Computed values

- an O vacancy in amorphous InGaZnO4 (cooled at 3 K/ps), mean over sites: DD-PBE0 + transition-state theory with r2SCAN prefactors (remark: a learned potential made the glass; not checked against measurements) log10(rate/s⁻¹) at T = 100 °C, vacancy migration by the lowest-barrier single hop, charge +2 3.5, log10(rate/s⁻¹) at T = 250 °C, vacancy migration by the lowest-barrier single hop, charge +2 6.2, log10(rate/s⁻¹) at T = 400 °C, vacancy migration by the lowest-barrier single hop, charge +2 7.7
- O vacancy that has trapped two H in amorphous In–Ga–Zn oxide of composition In:Ga:Zn = 5:1:6, site average: HISS + transition-state theory with r2SCAN prefactors (remark: a learned potential made the glass; not checked against measurements) lg(k/s⁻¹) for the lowest-barrier H jump from metal to metal at 100 °C in charge state 0 3.5, lg(k/s⁻¹) for the lowest-barrier H jump from metal to metal at 250 °C in charge state 0 6.2, lg(k/s⁻¹) for the lowest-barrier H jump from metal to metal at 400 °C in charge state 0 7.7
- interstitial H in non-crystalline In-Zn oxide of metal ratio In:Zn = 1:3, site average: HSE06 (relaxed in HSE06) + transition-state theory with r2SCAN prefactors (remark: a learned potential made the glass; not checked against measurements; only 7 of 28 sites gave a value; in r2SCAN it would probably ionise first at some sites; a larger cell would probably lower r2SCAN's barrier at most sites) common logarithm of the jump frequency in s⁻¹, lowest-barrier step from H on a metal to a hydroxyl group, charge -1, 100 °C 0.3, common logarithm of the jump frequency in s⁻¹, lowest-barrier step from H on a metal to a hydroxyl group, charge -1, 250 °C 4.0, common logarithm of the jump frequency in s⁻¹, lowest-barrier step from H on a metal to a hydroxyl group, charge -1, 400 °C 6.1
- an interstitial H2 molecule in amorphous Ga-Zn oxide (Ga:Zn = 1:5), mean over sites beside voids: HSE06 (relaxed in HSE06) + transition-state theory with r2SCAN prefactors (remark: a learned potential made the glass; not checked against measurements) log10 of the lowest-barrier hop rate per second, H2 → H on metal + hydroxyl, charge 0, 100 °C 5.6, log10 of the lowest-barrier hop rate per second, H2 → H on metal + hydroxyl, charge 0, 250 °C 7.4, log10 of the lowest-barrier hop rate per second, H2 → H on metal + hydroxyl, charge 0, 400 °C 8.4
- interstitial H2 in amorphous In-Ga-O (In:Ga = 1:1), mean over sites beside voids: HISS + transition-state theory with r2SCAN prefactors (remark: a learned potential made the glass; not checked against measurements) log10(Γ/s⁻¹) for H2 site-to-site hopping via the lowest barrier, q = 0, T = 100 °C -0.8, log10(Γ/s⁻¹) for H2 site-to-site hopping via the lowest barrier, q = 0, T = 250 °C 3.0, log10(Γ/s⁻¹) for H2 site-to-site hopping via the lowest barrier, q = 0, T = 400 °C 5.0
- O vacancy that has trapped two H in amorphous In–Ga–Zn oxide of composition In:Ga:Zn = 1:1:2, site average: DD-PBE0 + transition-state theory with r2SCAN prefactors (remark: a learned potential made the glass; not checked against measurements; in r2SCAN it would probably ionise first at some sites) log10 of the per-second rate, lowest barrier, for 2 M–H → H2 at charge 0 and 100 °C -3.4, log10 of the per-second rate, lowest barrier, for 2 M–H → H2 at charge 0 and 250 °C 1.4, log10 of the per-second rate, lowest barrier, for 2 M–H → H2 at charge 0 and 400 °C 4.1
- hydrogen interstitial (H_i) in a-In-Ga-Zn-O with In:Ga:Zn = 2:1:2, site average: HSE06 (relaxed in HSE06) + transition-state theory with r2SCAN prefactors (remark: a learned potential made the glass; not checked against measurements; in r2SCAN it would probably ionise first at some sites) lg(k/s⁻¹) for the lowest-barrier H jump from metal to metal at 100 °C in charge state -1 1.7, lg(k/s⁻¹) for the lowest-barrier H jump from metal to metal at 250 °C in charge state -1 5.0, lg(k/s⁻¹) for the lowest-barrier H jump from metal to metal at 400 °C in charge state -1 6.8
- an O vacancy in amorphous In-Ga-Zn oxide (In:Ga:Zn = 4:2:3), mean over sites: HISS + transition-state theory with r2SCAN prefactors (remark: a learned potential made the glass; not checked against measurements) log10(rate/s⁻¹) at T = 100 °C, vacancy migration by the lowest-barrier single hop, charge +2 4.7, log10(rate/s⁻¹) at T = 250 °C, vacancy migration by the lowest-barrier single hop, charge +2 7.1, log10(rate/s⁻¹) at T = 400 °C, vacancy migration by the lowest-barrier single hop, charge +2 8.5
- an O vacancy in amorphous Ga-Zn oxide (Ga:Zn = 1:1), mean over sites: HSE06 (relaxed in HSE06) + transition-state theory with r2SCAN prefactors (remark: a learned potential made the glass; not checked against measurements) log10(rate/s⁻¹) at T = 100 °C, vacancy migration by the lowest-barrier single hop, charge +2 2.5, log10(rate/s⁻¹) at T = 250 °C, vacancy migration by the lowest-barrier single hop, charge +2 5.5, log10(rate/s⁻¹) at T = 400 °C, vacancy migration by the lowest-barrier single hop, charge +2 7.2
- an O vacancy holding two H in amorphous Ga-Zn oxide (Ga:Zn = 5:1), mean over sites: r2SCAN + transition-state theory (remark: a learned potential made the glass; not checked against measurements) lg(k/s⁻¹) for the lowest-barrier H jump from metal to metal at 100 °C in charge state 0 0.8, lg(k/s⁻¹) for the lowest-barrier H jump from metal to metal at 250 °C in charge state 0 4.3, lg(k/s⁻¹) for the lowest-barrier H jump from metal to metal at 400 °C in charge state 0 6.2
- interstitial H in non-crystalline In-Zn oxide of metal ratio In:Zn = 1:2, site average: DD-PBE0 + transition-state theory with r2SCAN prefactors (remark: a learned potential made the glass; not checked against measurements; in r2SCAN it would probably ionise first at some sites; a larger cell would probably lower r2SCAN's barrier at some sites) lg(k/s⁻¹) for the lowest-barrier H jump from metal to metal at 100 °C in charge state -1 3.8, lg(k/s⁻¹) for the lowest-barrier H jump from metal to metal at 250 °C in charge state -1 6.4, lg(k/s⁻¹) for the lowest-barrier H jump from metal to metal at 400 °C in charge state -1 7.9
- oxygen vacancy (V_O) in amorphous indium gallium zinc oxide with In:Ga:Zn = 3:1:2, site average: DD-PBE0 + transition-state theory with r2SCAN prefactors (remark: a learned potential made the glass; not checked against measurements; only 12 of 28 sites gave a value; in r2SCAN it would probably ionise first at most sites; a larger cell would probably lower r2SCAN's barrier at most sites) log10(rate/s⁻¹) at T = 100 °C, vacancy migration by the lowest-barrier single hop, charge 0 -11.3, log10(rate/s⁻¹) at T = 250 °C, vacancy migration by the lowest-barrier single hop, charge 0 -4.1, log10(rate/s⁻¹) at T = 400 °C, vacancy migration by the lowest-barrier single hop, charge 0 -0.1
- an O vacancy holding two H in amorphous In-Zn oxide (In:Zn = 2:1), mean over sites: r2SCAN + transition-state theory (remark: a learned potential made the glass; not checked against measurements; in r2SCAN it would probably ionise first at some sites) lg(k/s⁻¹) for the lowest-barrier H jump from metal to metal at 100 °C in charge state 0 1.9, lg(k/s⁻¹) for the lowest-barrier H jump from metal to metal at 250 °C in charge state 0 5.1, lg(k/s⁻¹) for the lowest-barrier H jump from metal to metal at 400 °C in charge state 0 6.9
- O vacancy occupied by a single H atom in a-Ga2O3, site average: HISS + transition-state theory with r2SCAN prefactors (remark: a learned potential made the glass; not checked against measurements) common logarithm of the jump frequency in s⁻¹, lowest-barrier step from H on a metal to a hydroxyl group, charge +1, 100 °C -6.5, common logarithm of the jump frequency in s⁻¹, lowest-barrier step from H on a metal to a hydroxyl group, charge +1, 250 °C -0.9, common logarithm of the jump frequency in s⁻¹, lowest-barrier step from H on a metal to a hydroxyl group, charge +1, 400 °C 2.2
- interstitial H in non-crystalline In-Zn oxide of metal ratio In:Zn = 1:1, site average: HSE06 + transition-state theory with r2SCAN prefactors (remark: a learned potential made the glass; not checked against measurements; in r2SCAN it would probably ionise first at some sites; a larger cell would probably lower r2SCAN's barrier at some sites) lg(k/s⁻¹) for the lowest-barrier H jump from metal to metal at 100 °C in charge state -1 2.3, lg(k/s⁻¹) for the lowest-barrier H jump from metal to metal at 250 °C in charge state -1 5.4, lg(k/s⁻¹) for the lowest-barrier H jump from metal to metal at 400 °C in charge state -1 7.0
- oxygen vacancy (V_O) in amorphous indium gallium oxide with In:Ga = 3:1, site average: DD-PBE0 + transition-state theory with r2SCAN prefactors (remark: a learned potential made the glass; not checked against measurements; only 9 of 32 sites gave a value; in r2SCAN it would probably ionise first at most sites; a larger cell would probably lower r2SCAN's barrier at most sites) log10(rate/s⁻¹) at T = 100 °C, vacancy migration by the lowest-barrier single hop, charge 0 -13.9, log10(rate/s⁻¹) at T = 250 °C, vacancy migration by the lowest-barrier single hop, charge 0 -5.9, log10(rate/s⁻¹) at T = 400 °C, vacancy migration by the lowest-barrier single hop, charge 0 -1.4
- interstitial H2 in amorphous Ga-Zn-O (Ga:Zn = 2:1), mean over sites beside voids: HSE06 (relaxed in HSE06) + transition-state theory with r2SCAN prefactors (remark: a learned potential made the glass; not checked against measurements) log10(Γ/s⁻¹) for H2 site-to-site hopping via the lowest barrier, q = 0, T = 100 °C 0.8, log10(Γ/s⁻¹) for H2 site-to-site hopping via the lowest barrier, q = 0, T = 250 °C 4.0, log10(Γ/s⁻¹) for H2 site-to-site hopping via the lowest barrier, q = 0, T = 400 °C 5.8
- O vacancy that has trapped two H in amorphous In–Ga–Zn oxide of composition In:Ga:Zn = 2:1:1, site average: HISS + transition-state theory with r2SCAN prefactors (remark: a learned potential made the glass; not checked against measurements) common logarithm of the lowest-barrier rate per second for one of two metal-bound H moving to form a hydroxyl, the other H staying on metal, q = 0, 100 °C -1.8, common logarithm of the lowest-barrier rate per second for one of two metal-bound H moving to form a hydroxyl, the other H staying on metal, q = 0, 250 °C 2.4, common logarithm of the lowest-barrier rate per second for one of two metal-bound H moving to form a hydroxyl, the other H staying on metal, q = 0, 400 °C 4.9
- hydrogen interstitial (H_i) in a-In-Ga-Zn-O with In:Ga:Zn = 3:2:1, site average: HSE06 (relaxed in HSE06) + transition-state theory with r2SCAN prefactors (remark: a learned potential made the glass; not checked against measurements; only 14 of 32 sites gave a value; in r2SCAN it would probably ionise first at some sites; a larger cell would probably lower r2SCAN's barrier at some sites) common logarithm of the jump frequency in s⁻¹, lowest-barrier step from H on a metal to a hydroxyl group, charge -1, 100 °C 1.7, common logarithm of the jump frequency in s⁻¹, lowest-barrier step from H on a metal to a hydroxyl group, charge -1, 250 °C 4.9, common logarithm of the jump frequency in s⁻¹, lowest-barrier step from H on a metal to a hydroxyl group, charge -1, 400 °C 6.8